DFT results

r2SCAN+rVV10 predicts that La4Sb2O (P21/m) has a zz component of the O electric-field-gradient tensor in its principal axis system of 0.68 ×10²¹ V/m², an EFG asymmetry (O) of 0.36, a magnitude of e²qQ/h at the O site of 0.421 MHz and a maximum oxygen nuclear quadrupole resonance (NQR) frequency of 0.123 MHz.